First-principles data

Within rev-vdW-DF2, CH3NC(CH3)O on Ir(111) is found to have a minimum adsorbate–surface N–Ir distance of 2.07 angstrom, a minimum adsorbate–surface O–Ir distance of 2.06 angstrom, a maximum C-N bond length within the adsorbate of 1.46 angstrom, a C–C bond length in the adsorbate of 1.51 angstrom and an adsorbate C–O bond length of 1.29 angstrom.